Computed values

Q: What does DFT (r2SCAN) give for monoclinic La3Pt7Si4 [C2/m]?
A: The mean Bader atomic volume of lanthanum is 18.9 Å^3, the mean Bader atomic volume of platinum is 21.6 Å^3 and the mean Bader atomic volume of silicon is 12.8 Å^3.

Q: What does r2SCAN shifted to the HSE06 gap give for trigonal Eu2F2S [P-3m1]?
A: The calculated onset energy in excess of the band gap Eg is 0.12 eV, the absorption threshold for vertical transitions at α = 10 μm⁻¹ is 2.41 eV, the α_direct at λ = 589 nm is 0.00 per μm and the ideal solar cell efficiency for a 0.5 μm thick absorber with direct absorption only is 15.3 %.

Task: estimate the DFT (r2SCAN) result for cubic AlCr2Se4 [Fd-3m].
Answer: C_abs/V of a small sphere in water (400–700 nm) 8.8 μm²/μm³ and C_abs/V of a small sphere in water (700–1350 nm) 11 μm²/μm³

Task: estimate the r2SCAN+rVV10 result for NaTlGa2Cl8 [R-3].
Answer: mean atomic volume 26.0 Å^3/atom

Task: estimate the DFT (r2SCAN) result for zeolite SSZ-24 (O2Si) [P6/mcc].
Answer: dNN(Si–O) 1.60 Å

Q: What does DFT (r2SCAN) give for La2Pt3Zn5 [Ibam]?
A: The real part ε1 of the complex permittivity for 633 nm light is -7.6 and the ε″(633 nm) is 16.

Q: What does DFT (r2SCAN) give for tetragonal AgIn4Pd3Sr2 [P-4m2]?
A: The mean Bader atomic volume of strontium is 20.3 Å^3, the mean Bader atomic volume of palladium is 26.5 Å^3, the mean Bader atomic volume of silver is 24.3 Å^3 and the mean Bader atomic volume of indium is 23.8 Å^3.

Task: estimate the r2SCAN+rVV10 shifted to the HSE06 gap result for C6H5Cl2NO [P21/c].
Answer: static index of refraction (electronic only) 1.81, ion-clamped dielectric constant 3.29, refractive index at 589 nm 1.87, Δn (long-wavelength limit) 0.224, 589 nm birefringence 0.254 and νd 17

Q: What does DFT (r2SCAN) give for monoclinic Au4BaLa3 [Pm]?
A: The Au 5d electron count per atom (filled states) is 9.6 and the barycentre of the filled part of the Au 5d band referenced to the Fermi energy is -4.91 eV.

Task: estimate the DFT (r2SCAN) result for Mg5Au4Ga4 [I4/m].
Answer: ⟨q_Bader⟩(Mg) 1.57 e, ⟨q_Bader⟩(Au) -2.08 e and ⟨q_Bader⟩(Ga) 0.12 e

Task: estimate the DFT (r2SCAN) result for CsPbNpO6 [Imma].
Answer: ⟨q_Bader⟩(Cs) 0.92 e, ⟨q_Bader⟩(Pb) 2.19 e, ⟨q_Bader⟩(Np) 2.96 e and ⟨q_Bader⟩(O) -1.01 e

Task: estimate the DFT (r2SCAN) result for orthorhombic KNa2O2Pt [Pnnm].
Answer: average electron effective mass 24.00 m0

Task: estimate the hybrid DFT (HSE06) result for triclinic Cs4In2S5 [P-1].
Answer: calculated energy band gap 3.28 eV

Task: estimate the DFT (r2SCAN) result for tetragonal LaSiV [P4/nmm].
Answer: La 5d PDOS at EF (states/eV/La atom) 0.67, La 4f PDOS at EF (states/eV/La atom) 0.063, V 3d PDOS at EF (states/eV/V atom) 0.89 and Si 3p PDOS at EF (states/eV/Si atom) 0.11

Task: estimate the r2SCAN+rVV10 result for RbCuScSe3 [Cmcm].
Answer: calculated energy band gap 0.00 eV

Task: estimate the r2SCAN+rVV10 result for Ba2PtSb2 [C2/m].
Answer: resistivity–mean free path product along the worst axis 202 ×10⁻¹⁶ Ω m²